With dielectric-dependent r2SCAN hybrid on r2SCAN geometries, we obtain for Si-site Ta in the core of the 90° Si-core Shockley partial in SiC in F-43m (Burgers vector 1/6⟨112⟩, line along ⟨110⟩, glide plane (111), core structure: glide set, with the double-period reconstruction, one defect per 12.3 Å of line) (remark: the same calculation in r2SCAN missed its lab check in Si) a binding energy to the dislocation (positive if they attract, charge +1) of 0.92 eV.
With dielectric-dependent r2SCAN hybrid on r2SCAN geometries, we obtain for interstitial lanthanum atom at a 90° Shockley partial dislocation in Si in Fd-3m (Burgers vector 1/6⟨112⟩, line along ⟨110⟩, glide plane (111), core structure: glide set, with the single-period reconstruction, one defect per 15.4 Å of line) (remark: the same calculation in r2SCAN missed its lab check; the clean core has a lower form, which was corrected for) a binding energy to the dislocation (positive if they attract, charge +1) of 2.91 eV.
With HSE06 on r2SCAN geometries, we obtain for Ti_Ge at the 90° Shockley partial in Ge in Fd-3m (Burgers vector 1/6⟨112⟩, line along ⟨110⟩, glide plane (111), core structure: glide set, with the single-period reconstruction, one defect per 16.1 Å of line) (remark: the same calculation in r2SCAN missed its lab check in Si; the clean core has a lower form, which was corrected for; an electronic state is unsure) a binding energy to the dislocation (positive if they attract, Fermi level at mid-gap, charge 0 at the core and -1 in the bulk) of 1.23 eV, a binding energy to the dislocation (positive if they attract, charge 0) of 1.24 eV and a binding energy to the dislocation (positive if they attract, charge -1) of 1.23 eV.